compound & symmetry & method & remark & mixing energy relative to Ru and Fe in the Fm-3m structure [meV/atom] \\
\hline
cubic Fe3Ru & Pm-3m & revPBE & doubtful: it includes the strain energy of another functional's geometry & 19.98 \\